DFT results

* clean monoclinic HfO2(001) surface, N atom (bonded to 3 H, and to Hf of the surface; donating an H bond to O) of intact adsorbed NH3, adsorbed at a surface density of 0.95 × 10¹⁴ per cm²: r2SCAN+rVV10 (remark: the surface is metastable, as it has a lower form) bond length N-H 1.02 Å, bond length N-Hf (to the surface) 2.35 Å, hydrogen-bond length from H to its acceptor (donated to O) 2.12 Å, height above the adsorbate-free surface's top heavy atom 1.1 Å
* amorphous Si2N2O with 1.7 NH2, 3.4 OH and 3.4 NH per nm², surface N atom (bonded to H and 3 Si; donating an H bond to O; 2.0 Å below the adsorbate-free surface's top heavy atom) beside intact adsorbed HfI4, coverage 0.85 per nm²: r2SCAN+rVV10 (remark: one small patch, and a learned potential made the glass; the surface is metastable, as it has a lower form; a bond of the surface opens) bond length N-H 1.04 Å, shortest bond length N-Si 1.83 Å, longest bond length N-Si 1.89 Å, hydrogen-bond length from H to its acceptor (donated to O) 1.88 Å